First-principles data

crystal & functional & remark & result \\
\hline
In0.375Ga0.625As0.4375Sb0.5625–In0.125Al0.75Ga0.125As0.1875Sb0.8125 heterointerface, (001) orientation, at the in-plane lattice constant of InAs & HSE06 with spin–orbit coupling & - & conduction band offset E_c(In0.125Al0.75Ga0.125As0.1875Sb0.8125) − E_c(In0.375Ga0.625As0.4375Sb0.5625) 0.923 eV; valence band offset E_v(In0.375Ga0.625As0.4375Sb0.5625) − E_v(In0.125Al0.75Ga0.125As0.1875Sb0.8125) 0.181 eV; calculated energy gap of In0.375Ga0.625As0.4375Sb0.5625 0.323 eV; calculated energy gap of In0.125Al0.75Ga0.125As0.1875Sb0.8125 1.43 eV \\
CdSe–ZnxMg1−xTe (x = 0.3125) heterointerface, (110) orientation, at the in-plane lattice constant of Zn0.3125Mg0.6875Te & HSE06 with spin–orbit coupling & - & conduction band offset E_c(Zn0.3125Mg0.6875Te) − E_c(CdSe) 1.61 eV; valence band offset E_v(CdSe) − E_v(Zn0.3125Mg0.6875Te) -0.166 eV; calculated energy gap of CdSe 1.10 eV; calculated energy gap of Zn0.3125Mg0.6875Te 2.55 eV \\
CdSe–CdS1−xTex (x = 0.375) heterointerface, (001) orientation, at the in-plane lattice constant of ZnTe & HSE06 with spin–orbit coupling & - & conduction band offset E_c(CdS0.625Te0.375) − E_c(CdSe) 0.212 eV; valence band offset E_v(CdSe) − E_v(CdS0.625Te0.375) -0.309 eV; calculated energy gap of CdSe 1.38 eV; calculated energy gap of CdS0.625Te0.375 1.28 eV \\
Si1−xSnx (x = 0.0625)–Si1−xGex (x = 0.03125) heterointerface, (001) orientation, at the in-plane lattice constant of Si & HSE06 with spin–orbit coupling & - & conduction band offset E_c(Si0.96875Ge0.03125) − E_c(Si0.9375Sn0.0625) 0.0275 eV; valence band offset E_v(Si0.9375Sn0.0625) − E_v(Si0.96875Ge0.03125) 0.224 eV; calculated energy gap of Si0.9375Sn0.0625 0.846 eV; calculated energy gap of Si0.96875Ge0.03125 1.10 eV \\
In0.375Ga0.625As0.8125P0.1875–Al0.3125Ga0.6875As0.75P0.25 heterointerface, (001) orientation, at the in-plane lattice constant of GaAs & HSE06 with spin–orbit coupling & - & conduction band offset E_c(Al0.3125Ga0.6875As0.75P0.25) − E_c(In0.375Ga0.625As0.8125P0.1875) 0.548 eV; valence band offset E_v(In0.375Ga0.625As0.8125P0.1875) − E_v(Al0.3125Ga0.6875As0.75P0.25) 0.294 eV; calculated energy gap of In0.375Ga0.625As0.8125P0.1875 1.04 eV; calculated energy gap of Al0.3125Ga0.6875As0.75P0.25 1.88 eV \\
Si0.5Ge0.4375Sn0.0625–Si heterointerface, (001) orientation, at the in-plane lattice constant of Si0.75Ge0.25 & HSE06 with spin–orbit coupling & - & conduction band offset E_c(Si) − E_c(Si0.5Ge0.4375Sn0.0625) -0.288 eV; valence band offset E_v(Si0.5Ge0.4375Sn0.0625) − E_v(Si) 0.531 eV; calculated energy gap of Si0.5Ge0.4375Sn0.0625 0.719 eV; calculated energy gap of Si 0.961 eV \\
ZnTe/MgTe on Zn0.5Cd0.5Te(001) & HSE06 with spin–orbit coupling & - & conduction band offset E_c(MgTe) − E_c(ZnTe) 0.477 eV; valence band offset E_v(ZnTe) − E_v(MgTe) 0.833 eV; calculated energy gap of ZnTe 1.71 eV; calculated energy gap of MgTe 3.02 eV \\
In0.375Ga0.625As0.125Sb0.875–In0.375Al0.625As0.4375Sb0.5625 heterointerface, (001) orientation, at the in-plane lattice constant of GaSb & HSE06 with spin–orbit coupling & - & conduction band offset E_c(In0.375Al0.625As0.4375Sb0.5625) − E_c(In0.375Ga0.625As0.125Sb0.875) 0.369 eV; valence band offset E_v(In0.375Ga0.625As0.125Sb0.875) − E_v(In0.375Al0.625As0.4375Sb0.5625) 0.537 eV; calculated energy gap of In0.375Ga0.625As0.125Sb0.875 0.300 eV; calculated energy gap of In0.375Al0.625As0.4375Sb0.5625 1.21 eV \\
HgxCd1−xTe (x = 0.6875)–Hg0.125Zn0.375Cd0.5Te heterointerface, (110) orientation, at the in-plane lattice constant of CdTe & HSE06 with spin–orbit coupling & - & conduction band offset E_c(Hg0.125Zn0.375Cd0.5Te) − E_c(Hg0.6875Cd0.3125Te) 0.670 eV; valence band offset E_v(Hg0.6875Cd0.3125Te) − E_v(Hg0.125Zn0.375Cd0.5Te) 0.209 eV; calculated energy gap of Hg0.6875Cd0.3125Te 0.107 eV; calculated energy gap of Hg0.125Zn0.375Cd0.5Te 0.986 eV \\
InAs–Al0.5625Ga0.4375As0.5625Sb0.4375 heterointerface, (001) orientation, at the in-plane lattice constant of InP & HSE06 with spin–orbit coupling & - & conduction band offset E_c(Al0.5625Ga0.4375As0.5625Sb0.4375) − E_c(InAs) 1.09 eV; valence band offset E_v(InAs) − E_v(Al0.5625Ga0.4375As0.5625Sb0.4375) 0.0463 eV; calculated energy gap of InAs 0.319 eV; calculated energy gap of Al0.5625Ga0.4375As0.5625Sb0.4375 1.46 eV \\
GaAs1−xSbx (x = 0.4375)–In0.0625Al0.875Ga0.0625As heterointerface, (001) orientation, at the in-plane lattice constant of AlAs0.75Sb0.25 & HSE06 with spin–orbit coupling & - & conduction band offset E_c(In0.0625Al0.875Ga0.0625As) − E_c(GaAs0.5625Sb0.4375) 0.136 eV; valence band offset E_v(GaAs0.5625Sb0.4375) − E_v(In0.0625Al0.875Ga0.0625As) 0.878 eV; calculated energy gap of GaAs0.5625Sb0.4375 0.796 eV; calculated energy gap of In0.0625Al0.875Ga0.0625As 1.81 eV \\
In0.125Al0.6875Ga0.1875N–InxGa1−xN (x = 0.375) heterointerface, (0001) orientation, at the in-plane lattice constant of In0.1875Ga0.8125N & HSE06 with spin–orbit coupling & - & conduction band offset E_c(In0.375Ga0.625N) − E_c(In0.125Al0.6875Ga0.1875N) -1.23 eV; calculated energy gap of In0.375Ga0.625N 1.88 eV \\
In0.875Al0.125As0.9375Sb0.0625–InxAl1−xSb (x = 0.25) heterointerface, (110) orientation, at the in-plane lattice constant of In0.25Al0.75Sb & HSE06 with spin–orbit coupling & a layer has next to no gap & conduction band offset E_c(In0.25Al0.75Sb) − E_c(In0.875Al0.125As0.9375Sb0.0625) 1.57 eV; valence band offset E_v(In0.875Al0.125As0.9375Sb0.0625) − E_v(In0.25Al0.75Sb) -0.169 eV; calculated energy gap of In0.875Al0.125As0.9375Sb0.0625 0.0126 eV; calculated energy gap of In0.25Al0.75Sb 1.41 eV \\
AlxGa1−xN (x = 0.625)–In0.125Al0.625Ga0.25N heterointerface, (0001) orientation, at the in-plane lattice constant of AlN & HSE06 with spin–orbit coupling & - & conduction band offset E_c(In0.125Al0.625Ga0.25N) − E_c(Al0.625Ga0.375N) -0.505 eV; calculated energy gap of Al0.625Ga0.375N 4.69 eV; calculated energy gap of In0.125Al0.625Ga0.25N 3.87 eV \\
ZnxCd1−xSe (x = 0.5)–MgS1−xSex (x = 0.625) heterointerface, (001) orientation, at the in-plane lattice constant of Zn0.625Cd0.375Se & HSE06 with spin–orbit coupling & - & conduction band offset E_c(MgS0.375Se0.625) − E_c(Zn0.5Cd0.5Se) 0.976 eV; valence band offset E_v(Zn0.5Cd0.5Se) − E_v(MgS0.375Se0.625) 1.02 eV; calculated energy gap of Zn0.5Cd0.5Se 1.74 eV; calculated energy gap of MgS0.375Se0.625 3.74 eV \\
InxGa1−xAs (x = 0.6875)–In0.5625Al0.3125Ga0.125As heterointerface, (001) orientation, at the in-plane lattice constant of In0.625Al0.375As & HSE06 with spin–orbit coupling & - & conduction band offset E_c(In0.5625Al0.3125Ga0.125As) − E_c(In0.6875Ga0.3125As) 0.384 eV; valence band offset E_v(In0.6875Ga0.3125As) − E_v(In0.5625Al0.3125Ga0.125As) 0.167 eV; calculated energy gap of In0.6875Ga0.3125As 0.464 eV; calculated energy gap of In0.5625Al0.3125Ga0.125As 1.02 eV \\